First-principles data

bare θ-TaN(0001), ending in Ta, surface Ta atom (bonded to 3 N, and to O of the adsorbate; level with the adsorbate-free surface's top heavy atom) beside reacted EtOH (split into C2H5O (on Ta) and H (on Ta)), coverage 1.12 per nm² | r2SCAN ΔSCF on r2SCAN+rVV10 geometries (remark: its lab check passed, but had no case like this; the surface is metastable, as it has a lower form; its calibration, in a metal, may not carry over; other products may be lower) | Ta 4f7/2 core-level binding energy (CLBE, Fermi-level reference, aligned to one measured peak) 22.91 eV
clean Ta(110), surface Ta atom (bonded to 10 Ta, and to Al of the adsorbate; level with the adsorbate-free surface's top heavy atom) beside reacted AlMe3 (split into C2H5Al (on Ta), H (on Ta) and CH3 (on Ta)), coverage 0.81 per nm² | RPBE ΔSCF on r2SCAN+rVV10 geometries (remark: its lab check passed, but had no case like this; other products may be lower) | Ta 4f7/2 core-level binding energy (CLBE, Fermi-level reference, aligned to one measured peak) 21.67 eV | Ta 4f7/2 binding energy shift relative to the substrate peak 0.10 eV